Calculated properties

## Mo substituting for Al at the Σ5 (310)[001] symmetric tilt grain boundary in CsCl-type NiAl, one solute atom per 0.78 nm²
RPBE results
remark: not checked against measurements
ΔE_seg for the lowest-energy segregation site, bulk NiAl substitutional reference (negative = attractive): -0.36 eV